First-principles data

formula  case  theory  remark  result
ruthenium (0001) with 100% of its fcc hollows filled by adsorbed H  reaction Hf(NEtMe)4 → C12H31HfN4* + H* (by C-H scission; Hf(NEtMe)4 = tetrakis(ethylmethylamido)hafnium), 10 Pa gas pressure, 1.01 nm² cell  transition-state theory on r2SCAN+rVV10  this method missed its lab check on sticking probabilities; another reaction may be faster; crowded by its periodic images  Arrhenius activation energy of the reaction from the adsorbed state (250 °C) 0.99 eV; log10 of the prefactor of the reaction from the adsorbed state in s⁻¹ (250 °C) 12.4; log10 of the rate constant of the reaction from the adsorbed state in s⁻¹ (250 °C) 2.8; log10 of the reverse rate constant in s⁻¹ (250 °C) 7.5; log10 of the reaction probability per collision (250 °C) -5.3
non-crystalline HfO2 with 6.7 surface OH groups per square nanometer  reaction [C8H11O2Si]* + HfCp(NMe2)3 → NMe2* + [C8H11O2Si]Hf(C5H5)(NMe2)2* (HfCp(NMe2)3 = (cyclopentadienyl)tris(dimethylamido)hafnium) at a full inhibitor layer of trimethoxy(phenyl)silane (bound by SiPh(OMe)3 + H* → SiC8H11O2* + CH4O; 2.5 per nm²), 10 Pa gas pressure, 1.19 nm² cell  transition-state theory on ωB97M-V//r2SCAN+rVV10  not checked against measurements; from a constrained structure, not a true saddle; one patch of a glass that a learned potential made; with estimated vibrations  Arrhenius activation energy of the reaction from the adsorbed state (250 °C) 3.76 eV; log10 of the rate constant of the reaction from the adsorbed state in s⁻¹ (250 °C) -28.1; log10 of the reaction probability per collision (250 °C) -39.5
W(110) (clean surface)  reaction SiH(NMe2)3 → Si(NMe2)3* + H* (SiH(NMe2)3 = tris(dimethylamino)silane) at a full inhibitor layer of butanethiol (bound by BuSH → C4H9S* + ½ H2; 6.1 per nm²), 10 Pa gas pressure, 1.48 nm² cell  transition-state theory on optB88-vdW//r2SCAN+rVV10  not checked against measurements; from a constrained structure, not a true saddle; the inhibitors move aside, over an unknown barrier; with estimated vibrations  Arrhenius activation energy of the reaction from the adsorbed state (250 °C) 8.41 eV; log10 of the rate constant of the reaction from the adsorbed state in s⁻¹ (250 °C) -70.7; log10 of the reaction probability per collision (250 °C) -84.0
bare TiN(100)  reaction [C6H5S]* + Mo(CO)6 → [C6H5S]Mo(CO)5* + CO at a full inhibitor layer of benzenethiol (bound by PhSH → C6H5S* + ½ H2; 2.8 per nm²), less one molecule per cell,, 1.78 nm² cell, gas at 10 Pa  transition-state theory on rev-vdW-DF2//r2SCAN+rVV10  not checked against measurements; its electronic state is in doubt; with estimated vibrations  Arrhenius activation energy of the reaction from the adsorbed state (250 °C) 1.37 eV; log10 of the rate constant of the reaction from the adsorbed state in s⁻¹ (250 °C) -0.2
non-crystalline Al2O3 with 7.2 surface OH groups per square nanometer  reaction O-H* + MoO2(acac)2 → O-MoO2(acac)* + Hacac (MoO2(acac)2 = bis(acetylacetonato)dioxomolybdenum) at a full inhibitor layer of acetylacetone (enol) (bound by Hacac + OH* → C5H7O2* + H2O; 3.6 per nm²), less one molecule per cell,, 10 Pa gas pressure, 1.11 nm² cell  transition-state theory on r2SCAN+rVV10  not checked against measurements; crowded by its periodic images; from a constrained structure, not a true saddle; one patch of a glass that a learned potential made; the inhibitors move aside, over an unknown barrier; the slab has a lower form; the top may be a constrained point on the way into the layer; with estimated vibrations  Arrhenius activation energy of the reaction from the adsorbed state (250 °C) 1.06 eV; log10 of the prefactor of the reaction from the adsorbed state in s⁻¹ (250 °C) 10.0; log10 of the rate constant of the reaction from the adsorbed state in s⁻¹ (250 °C) -0.2
Cu(111) (clean surface)  reaction Hf(NMe2)4 → C8H23HfN4* + H* (by C-H scission; Hf(NMe2)4 = tetrakis(dimethylamido)hafnium) at a full inhibitor layer of butanoic acid (bound by nPrCOOH → C4H7O2* + ½ H2; 6.1 per nm²), less one molecule per cell,, 10 Pa gas pressure, 1.48 nm² cell  transition-state theory on rev-vdW-DF2//r2SCAN+rVV10  not checked against measurements; an unconfirmed saddle; the inhibitors move aside, over an unknown barrier; with estimated vibrations  Arrhenius activation energy of the reaction from the adsorbed state (250 °C) 2.53 eV; log10 of the rate constant of the reaction from the adsorbed state in s⁻¹ (250 °C) -14.4; log10 of the reaction probability per collision (250 °C) -29.7
disordered RuO2 layer on Ru(0001), with 3.8 OH per nm² (a model of ruthenium's native oxide)  reaction RuCpEt(CO)2 → RuC7H5O2* + C2H5* (RuCpEt(CO)2 = dicarbonyl(cyclopentadienyl)(ethyl)ruthenium), 1.57 nm² cell, gas at 10 Pa  transition-state theory on optB88-vdW//r2SCAN+rVV10  r2SCAN+rVV10 missed its lab check on sticking probabilities; its electronic state is in doubt; one patch of a glass that a learned potential made  Arrhenius activation energy of the reaction from the adsorbed state (250 °C) 1.23 eV; log10 of the rate constant of the reaction from the adsorbed state in s⁻¹ (250 °C) 2.6; log10 of the reverse rate constant in s⁻¹ (250 °C) -4.1; log10 of the reaction probability per collision (250 °C) -6.1
hydroxylated α-cristobalite SiO2(101) (4.9 single silanols/nm²)  reaction O-H* + MoCl5 → O-MoCl4* + HCl at a full inhibitor layer of (dimethylamino)trimethylsilane (bound by SiMe3(NMe2) + H* → SiC3H9* + C2H7N; 2.5 per nm²), less one molecule per cell,, 10 Pa gas pressure, 1.63 nm² cell  transition-state theory on r2SCAN+rVV10  not checked against measurements; an unconfirmed saddle; with estimated vibrations  Arrhenius activation energy of the reaction from the adsorbed state (400 °C) 0.38 eV; log10 of the prefactor of the reaction from the adsorbed state in s⁻¹ (400 °C) 10.7; log10 of the rate constant of the reaction from the adsorbed state in s⁻¹ (400 °C) 7.9; log10 of the reverse rate constant in s⁻¹ (400 °C) 10.4; log10 of the reaction probability per collision (400 °C) -4.0